Compound & Functional & Remark & Minimum adsorbate–surface I–Sc distance [angstrom] & Largest Al-I bond length inside the adsorbate [angstrom] \\
\hline
AlI4 adsorbed on the Al/Sc-terminated Al3Sc(111) surface & rev-vdW-DF2 & some starts fell apart, so it may be short-lived & 3.08 & 2.63 \\